DFT results

DFT-r2SCAN run on orthorhombic Hf3ZrN4 (Pmmm), C at the N position (CN) (site 1 of 3), C doping level: 6.25% finished: DOS within ~0.4 eV of E_F = 0.283 states/eV per atom
DFT-PBEsol run on TiHfCN (I-4m2), neutral N vacancy (next to 4 Hf and 2 Ti), 32-atom cell finished: DOS within ~0.4 eV of E_F = 0.299 states/eV per atom
DFT-r2SCAN run on NbSSe, P at the Se position (PSe) in a sheet, P doping level: 8.33% (remark: doubtful: the cells may differ in a second way, such as a distortion that only some of them made, so their differences needn't come from the stated change) finished: DOS within ~0.4 eV of E_F = 0.618 states/eV per atom
DFT-PBE run on orthorhombic Sc2Pt(001) (Pnma), 4.1 Å thick finished: DOS within ~0.4 eV of E_F = 0.950 states/eV per atom
DFT-PBEsol run on trigonal Au3AgIn (P3m1), neutral Au vacancy (VAu) (next to 3 Ag, 6 Au and 2 In), 30-atom host supercell (remark: doubtful) finished: DOS within ~0.4 eV of E_F = 0.297 states/eV per atom
DFT-PBE run on Li5Al4 (C2/m), Zn substituting for Al (next to 3 Al and 11 Li), 1 in 32 finished: DOS within ~0.4 eV of E_F = 0.166 states/eV per atom
DFT-PBEsol run on cubic Ru2FeSn (Fm-3m), neutral Ru vacancy (VRu), 32-atom host supercell finished: DOS within ~0.4 eV of E_F = 0.751 states/eV per atom, electron spin polarization in an energy window around E_F = 20.22 %, total spin moment m_s of the cell = 31.41 Bohr magnetons, highest spin magnetic moment among all atomic sites = 2.995 Bohr magnetons
DFT-PBE run on hP12-tungsten diboride, neutral W vacancy (VW), 48-atom host supercell finished: DOS within ~0.4 eV of E_F = 0.274 states/eV per atom